{"compound": "strontium germanide (SrGe2)", "space_group": "I4_1/amd", "system": "(110) face", "method": "r²SCAN", "electron work function [eV]": 3.4}